We ran DFT-PBEsol on a neutral Al vacancy in Sc2GaAlO6 (space group R3) (40-atom cell) and found that its calculated width of the largest electronic gap close to EF is 4.273 eV and its calculated energy gap between occupied and unoccupied states is 0.203 eV.